cubic MgO (magnesium monoxide) (space group No. 225), N_O–Va_O pair, charge -1, atom: Mg with 1 N at 2.05 Å and 4 O at 2.11 to 2.16 Å, 2.1 Å from the defect by r²SCAN (remark: leaves out electrons in basins with no nucleus) => ground-state q_Bader(Mg) 1.62 e, change in Mg Bader charge relative to the perfect crystal -0.05 e